Within r2SCAN, the intermetallic Fe5Ir7 (201) surface (Cmmm) (remark: on (201), O next to Fe and Ir, H to Ir) is found to have an E_ads(dissociated H2O, adjacent fragments, r2SCAN) of -0.96 eV. Ba3CaP2Br2 (Cm) was studied in r2SCAN, where its self-trapped hole level depth equals 0.71 eV and its self-trapped hole (STH) binding energy equals 0.33 eV.